Calculated properties

AlN, Li_Al-Ca_Al complex, charge -2, spin 1/2, about Cs symmetry, nucleus: Ca with 5 N at 2.16 to 2.78 Å, part of the defect, 2.16 Å from the atom with the most spin by PBEsol on HSE06 geometries (remark: the isotropic part lacks core polarization) -> A_iso(⁴³Ca) -5.45 MHz, anisotropic ⁴³Ca hyperfine constant b (A∥ = a + 2b) -7.09 MHz